First-principles data

| formula | functional | energy relative to the starting structure [eV] |
|---|---|---|
| Si: the Si(001) surface with 1 As, 2 Cl and 2 H added, structure 8a2f9e | PBEsol | -3.74 |